| Compound | Space group | System | Theory | Remark | Highest-frequency Γ mode without LO–TO splitting [cm⁻¹] |
|---|---|---|---|---|---|
| ZrMoS4 | Pm, monoclinic | (001)-plane biaxial strain: -1.5% | r²SCAN+D3(BJ) | without LO-TO splitting | 395 |